First-principles data

- aqueous-phase [Cd(C₆H₄O₂)(OH)(H₂O)]−, roughly tetrahedral, singlet, ligand bound by 2 phenolic O; ligand, in any protonation state: catecholate: B3LYP-D4/C-PCM with no outer waters highest vibrational wavenumber in the harmonic approximation 3811 cm⁻¹
- TiO(C₂H₄O₂)₂(H₂O)₃²⁺ (aq), distorted octahedral, singlet, ligand bound by 2 carboxyl O, protonated at carboxyl O ×2; ligand, in any protonation state: acetate: B3LYP-D4/C-PCM with no outer waters highest vibrational wavenumber in the harmonic approximation 3808 cm⁻¹
- LaBr(H₂O)₇²⁺ (aq), tetragonal antiprism in the singlet state: B3LYP-D4/C-PCM with no outer waters highest vibrational wavenumber in the harmonic approximation 3839 cm⁻¹
- [Cr(CH₃N₅)₂(OH)₂(H₂O)₂]+ in water, octahedral, quartet, ligand bound by 2 ring N, protonated at ring N ×2; ligand, in any protonation state: 5-aminotetrazolate: B3LYP-D4/C-PCM with no outer waters highest vibrational wavenumber in the harmonic approximation 3804 cm⁻¹
- [Co(C₅H₇O₂)(OH)(H₂O)₃]+ in water, octahedral, singlet, ligand bound by 2 carbonyl O; ligand, in any protonation state: acetylacetonate: B3LYP-D4/C-PCM with no outer waters highest vibrational wavenumber in the harmonic approximation 3797 cm⁻¹
- [Mn(C₂HO₄)(H₂O)₄]+ in water, octahedral, sextet, ligand bound by 2 carboxyl O, protonated at carboxyl O; ligand, in any protonation state: oxalate: B3LYP-D4/C-PCM with no outer waters highest vibrational wavenumber in the harmonic approximation 3832 cm⁻¹